Calculated properties

Within GGA-PBEsol, neutral H_i in MgAgF4 [P2_1/c] (24-atom cell, chemical potentials of the pure elements) is found to have a defect formation enthalpy ΔHf of -1.7 eV.
Neutral V_Pb (next to 2 Se and 4 Te) in Pb4SeTe3 [Cmmm] (32-atom cell, chemical potentials of the pure elements) was studied in r2SCAN+rVV10 (remark: doubtful: it includes the strain energy of another functional's geometry), where its defect formation enthalpy ΔHf equals 2.5 eV.
Neutral H_i in Li2CaHfF8 [I-4] (24-atom cell, chemical potentials of the pure elements) was studied in vdW-DF (remark: doubtful: it includes the strain energy of another functional's geometry), where its defect formation enthalpy ΔHf equals 2.9 eV.
Within PET-OMat-S (machine-learned potential), neutral V_N (site 6 of 7) in YSc5InN7 [Cm] (28-atom cell, chemical potentials of the pure elements) is found to have a defect formation enthalpy ΔHf of 2.0 eV.
Neutral V_Co in Cr3Co [Pm-3n] (in the chromium-rich limit, using a cell of 32 atoms) was studied in GGA-PBEsol, where its defect formation enthalpy ΔHf equals 2.8 eV.
Neutral Ti_Zr in Zr2Ti3C5 [R-3m] (40-atom cell, chemical potentials of the pure elements) was studied in HSE06 hybrid DFT (remark: doubtful: it includes the strain energy of another functional's geometry), where its defect formation enthalpy ΔHf equals 0.1 eV.
A neutral V vacancy (next to 8 V) in NbV5Mo2 [I4/mmm] (32-atom cell, from the pure elements) was studied in HSE06 hybrid DFT (remark: doubtful: it includes the strain energy of another functional's geometry), where its defect formation enthalpy ΔHf equals 3.0 eV.
Neutral V_K in KMg2Cd2As3 [R-3m] (32-atom cell, chemical potentials of the pure elements) was studied in r2SCAN+D3(BJ)-ATM, where its defect formation enthalpy ΔHf equals 2.7 eV.
Within GGA-PBEsol, neutral V_Si (site 6 of 6) in Sn3Si11 [I-4m2] (in the tin-rich limit, using a cell of 28 atoms) is found to have a defect formation enthalpy ΔHf of 3.2 eV.
Within r2SCAN meta-GGA, a neutral Sr vacancy in Sr2Pt4Ga3Bi [C222] (30-atom cell, from the pure elements) is found to have a defect formation enthalpy ΔHf of 3.7 eV.
Within DFT-LDA, neutral S_Se in AlPS2Se2 [P222] (24-atom cell, chemical potentials of the pure elements) (remark: doubtful: it includes the strain energy of another functional's geometry) is found to have a defect formation enthalpy ΔHf of -0.5 eV.
Within HSE06 hybrid DFT, neutral v_N in V2ZnN [R-3m] (28-atom cell, chemical potentials of the pure elements) (remark: doubtful: it includes the strain energy of another functional's geometry) is found to have a defect formation enthalpy ΔHf of 2.6 eV.
Neutral V_Se (site 1 of 5) in HfZr4Se10 [C2/m] (30-atom cell, chemical potentials of the pure elements) was studied in HSE06+D3(BJ), where its defect formation enthalpy ΔHf equals 4.1 eV.
Within DFT-LDA, neutral Re_W in NbW2ReSe8 [Imm2] (24-atom cell, chemical potentials of the pure elements) (remark: doubtful: it includes the strain energy of another functional's geometry) is found to have a defect formation enthalpy ΔHf of 1.4 eV.
Within mBEEF, neutral V_Y (site 3 of 4) in Y6ScGaN8 [P2/m] (32-atom cell, chemical potentials of the pure elements) (remark: doubtful: it includes the strain energy of another functional's geometry) is found to have a defect formation enthalpy ΔHf of 8.9 eV.
Within HSE06 hybrid DFT, neutral Al_Pd in Ti2Pd2Au2InAl [P-4m2] (32-atom cell, chemical potentials of the pure elements) (remark: doubtful: it includes the strain energy of another functional's geometry) is found to have a defect formation enthalpy ΔHf of 1.4 eV.
Neutral Sn_Ge (site 3 of 4) in SnGeTe2 [Cm] (48-atom cell, chemical potentials of the pure elements) was studied in rev-vdW-DF2 (remark: doubtful: it includes the strain energy of another functional's geometry), where its defect formation enthalpy ΔHf equals -0.2 eV.
Within GGA-PBEsol, neutral V_P (site 1 of 6) in In4P3As [Pm] (32-atom cell, chemical potentials of the pure elements) is found to have a defect formation enthalpy ΔHf of 2.3 eV.
A neutral In-on-Y antisite (next to 2 In, 3 Te and 10 Y) in Y10In3Te3 [P-62m] (32-atom cell, from the pure elements) was studied in SG4 (remark: doubtful: it includes the strain energy of another functional's geometry), where its defect formation enthalpy ΔHf equals 1.1 eV.
Within HSE06 hybrid DFT, neutral V_O in K2CrOF5 [C2/c] (36-atom cell, chemical potentials of the pure elements) (remark: doubtful: it includes the strain energy of another functional's geometry) is found to have a defect formation enthalpy ΔHf of -0.1 eV.
Neutral V_Cu in Sr2CuF6 [Cmce] (36-atom cell, chemical potentials of the pure elements) was studied in HSE06 hybrid DFT (remark: doubtful: it includes the strain energy of another functional's geometry), where its defect formation enthalpy ΔHf equals 6.2 eV.
Neutral Mn_Pd (site 3 of 3) in MnPd5 [Amm2] (in the palladium-rich limit, using a cell of 36 atoms) was studied in SevenNet-0 (machine-learned potential), where its defect formation enthalpy ΔHf equals 0.7 eV.
Within HSE06 hybrid DFT, neutral V_Si (10-fold site) in Zr4NiSi4 [C2/m] (27-atom cell, chemical potentials of the pure elements) (remark: doubtful: it includes the strain energy of another functional's geometry) is found to have a defect formation enthalpy ΔHf of 3.5 eV.
Within MACE-MPA-0 (machine-learned potential), a neutral Au-on-Bi antisite in YAuBi2 [P4/mmm] (32-atom cell, from the pure elements) is found to have a defect formation enthalpy ΔHf of -0.2 eV.